Computed values

Within r²SCAN, LaY3O6 (Ia-3) is found to have an elastic stiffness constant C11 of 206 GPa, an elastic stiffness constant C12 of 111 GPa and an elastic stiffness constant C44 of 68.0 GPa.
Within r²SCAN, HoNiC2 (Amm2) is found to have an elastic stiffness constant C11 of 232 GPa, an elastic stiffness constant C12 of 69.5 GPa, an elastic stiffness constant C13 of 83.6 GPa, an elastic stiffness constant C22 of 415 GPa, an elastic stiffness constant C23 of 171 GPa and an elastic stiffness constant C33 of 353 GPa.
Within r2SCAN+rVV10, Sr5Au2N2 (C2/m) is found to have an elastic stiffness constant C46 of 0.6 GPa.
Ba3Fe2O6 (I4/mmm) was studied in r2SCAN+U, where its elastic stiffness constant C11 equals 159 GPa, its elastic stiffness constant C12 equals 110 GPa, its elastic stiffness constant C13 equals 59.5 GPa, its elastic stiffness constant C33 equals 174 GPa, its elastic stiffness constant C44 equals 44.0 GPa and its elastic stiffness constant C66 equals 94.0 GPa.
Within r²SCAN, TlSnF7 (P21/c) is found to have an elastic stiffness constant C46 of -15.2 GPa.
Within r²SCAN, Cu4CoGe2S7 (C2) is found to have an elastic stiffness constant C46 of -1.8 GPa.
Within r2SCAN+rVV10, Sn3O4 (P21/c) is found to have an elastic stiffness constant C44 of 75.4 GPa, an elastic stiffness constant C55 of 28.5 GPa, an elastic stiffness constant C66 of 35.2 GPa, an elastic stiffness constant C15 of 2.6 GPa, an elastic stiffness constant C25 of 10.0 GPa and an elastic stiffness constant C35 of -16.1 GPa.
SrLaCuSi3 (Fmmm) was studied in r²SCAN, where its elastic stiffness constant C11 equals 183 GPa, its elastic stiffness constant C12 equals 40.1 GPa, its elastic stiffness constant C13 equals 42.0 GPa, its elastic stiffness constant C22 equals 127 GPa, its elastic stiffness constant C23 equals 35.5 GPa and its elastic stiffness constant C33 equals 179 GPa.
Within r²SCAN, TaPd2Pt8 (C2/m) is found to have an elastic stiffness constant C46 of 4.1 GPa.
Within r2SCAN+U, NiFeTeO6 (P42nm) is found to have an elastic stiffness constant C11 of 231 GPa, an elastic stiffness constant C12 of 154 GPa, an elastic stiffness constant C13 of 134 GPa, an elastic stiffness constant C33 of 383 GPa, an elastic stiffness constant C44 of 63.2 GPa and an elastic stiffness constant C66 of 170 GPa.
LaNiGe (P-6m2) was studied in r²SCAN, where its elastic stiffness constant C11 equals 138 GPa, its elastic stiffness constant C12 equals 95.7 GPa, its elastic stiffness constant C13 equals 61.3 GPa, its elastic stiffness constant C33 equals 127 GPa and its elastic stiffness constant C44 equals 25.4 GPa.
Within r²SCAN, CsFe2As2 (I4/mmm) is found to have an elastic stiffness constant C11 of 72.5 GPa, an elastic stiffness constant C12 of 15.0 GPa, an elastic stiffness constant C13 of 22.0 GPa, an elastic stiffness constant C33 of 56.5 GPa, an elastic stiffness constant C44 of 23.6 GPa and an elastic stiffness constant C66 of 31.8 GPa.
SmRuGe (P4/nmm) was studied in r²SCAN, where its elastic stiffness constant C11 equals 187 GPa, its elastic stiffness constant C12 equals 65.1 GPa, its elastic stiffness constant C13 equals 61.0 GPa, its elastic stiffness constant C33 equals 132 GPa, its elastic stiffness constant C44 equals 32.9 GPa and its elastic stiffness constant C66 equals 96.2 GPa.
Within r²SCAN, IrSbAs (P21/c) is found to have an elastic stiffness constant C11 of 275 GPa, an elastic stiffness constant C12 of 77.7 GPa, an elastic stiffness constant C13 of 79.7 GPa, an elastic stiffness constant C22 of 339 GPa, an elastic stiffness constant C23 of 68.6 GPa and an elastic stiffness constant C33 of 286 GPa.
ordered CaGe0.5Si0.5 (P21/m) was studied in r²SCAN, where its elastic stiffness constant C46 equals 5.1 GPa.
Within r²SCAN, Ca8Pd2Ag (Cm) (remark: elastically unstable) is found to have an elastic stiffness constant C46 of 3.9 GPa.
MnZn3 (P63/mmc) was studied in r²SCAN, where its elastic stiffness constant C11 equals 146 GPa, its elastic stiffness constant C12 equals 67.8 GPa, its elastic stiffness constant C13 equals 55.2 GPa, its elastic stiffness constant C33 equals 201 GPa and its elastic stiffness constant C44 equals 45.2 GPa.
NaP (P212121) was studied in r²SCAN, where its elastic stiffness constant C44 equals 10.5 GPa, its elastic stiffness constant C55 equals 24.6 GPa and its elastic stiffness constant C66 equals 8.9 GPa.
Sc4Ga2Al5 (P2/m) was studied in r²SCAN, where its elastic stiffness constant C46 equals 6.4 GPa.
TiCrAl6 (P4/mmm) was studied in r²SCAN, where its elastic stiffness constant C11 equals 204 GPa, its elastic stiffness constant C12 equals 62.1 GPa, its elastic stiffness constant C13 equals 65.7 GPa, its elastic stiffness constant C33 equals 196 GPa, its elastic stiffness constant C44 equals 88.9 GPa and its elastic stiffness constant C66 equals 88.1 GPa.
CrPt9Sb2 (P4/mmm) was studied in r²SCAN, where its elastic stiffness constant C11 equals 275 GPa, its elastic stiffness constant C12 equals 190 GPa, its elastic stiffness constant C13 equals 181 GPa, its elastic stiffness constant C33 equals 243 GPa, its elastic stiffness constant C44 equals 58.3 GPa and its elastic stiffness constant C66 equals 77.8 GPa.
Within r2SCAN+rVV10, Sr6Se5 (C2/m) is found to have an elastic stiffness constant C46 of 6.9 GPa.
Y6Sn2TeSe3 (C2/m) was studied in r2SCAN+rVV10, where its elastic stiffness constant C46 equals -11.3 GPa.
Within r²SCAN, CoIr3 (P4/mmm) is found to have an elastic stiffness constant C11 of 631 GPa, an elastic stiffness constant C12 of 124 GPa, an elastic stiffness constant C13 of 230 GPa, an elastic stiffness constant C33 of 458 GPa, an elastic stiffness constant C44 of 238 GPa and an elastic stiffness constant C66 of 159 GPa.
Within r2SCAN+rVV10, GaAlSe3 (Cmc21) is found to have an elastic stiffness constant C11 of 116 GPa, an elastic stiffness constant C12 of 17.9 GPa, an elastic stiffness constant C13 of 30.2 GPa, an elastic stiffness constant C22 of 39.9 GPa, an elastic stiffness constant C23 of 6.9 GPa and an elastic stiffness constant C33 of 150 GPa.
Within r²SCAN, BaCa2In6O12 (P-6) is found to have an elastic stiffness constant C11 of 233 GPa, an elastic stiffness constant C12 of 106 GPa, an elastic stiffness constant C13 of 94.3 GPa, an elastic stiffness constant C33 of 296 GPa and an elastic stiffness constant C44 of 59.5 GPa.
Within r²SCAN, GdMgAu (P-62m) is found to have an elastic stiffness constant C11 of 98.6 GPa, an elastic stiffness constant C12 of 52.3 GPa, an elastic stiffness constant C13 of 68.1 GPa, an elastic stiffness constant C33 of 87.2 GPa and an elastic stiffness constant C44 of 36.1 GPa.
Ti3Te (P21/m) was studied in r²SCAN, where its elastic stiffness constant C44 equals 82.0 GPa, its elastic stiffness constant C55 equals 50.7 GPa, its elastic stiffness constant C66 equals 76.4 GPa, its elastic stiffness constant C15 equals 11.2 GPa, its elastic stiffness constant C25 equals -3.7 GPa and its elastic stiffness constant C35 equals -20.8 GPa.
Hg3TeSe2 (Cc) was studied in r2SCAN+rVV10, where its elastic stiffness constant C11 equals 71.1 GPa, its elastic stiffness constant C12 equals 40.3 GPa, its elastic stiffness constant C13 equals 36.0 GPa, its elastic stiffness constant C22 equals 70.3 GPa, its elastic stiffness constant C23 equals 36.4 GPa and its elastic stiffness constant C33 equals 75.0 GPa.
MnIn2CrO6 (P1) was studied in r2SCAN+U, where its elastic stiffness constant C11 equals 322 GPa, its elastic stiffness constant C12 equals 163 GPa, its elastic stiffness constant C13 equals 125 GPa, its elastic stiffness constant C22 equals 304 GPa, its elastic stiffness constant C23 equals 114 GPa and its elastic stiffness constant C33 equals 231 GPa.
Within r²SCAN, Mg5Rh4Ga2 (P-1) is found to have an elastic stiffness constant C45 of 7.1 GPa, an elastic stiffness constant C46 of 4.2 GPa and an elastic stiffness constant C56 of -13.2 GPa.
Within r²SCAN, AgNbO3 (R3c) is found to have an elastic stiffness constant C11 of 217 GPa, an elastic stiffness constant C12 of 126 GPa, an elastic stiffness constant C13 of 103 GPa, an elastic stiffness constant C33 of 213 GPa, an elastic stiffness constant C44 of 26.3 GPa and an elastic stiffness constant C14 of 16.1 GPa.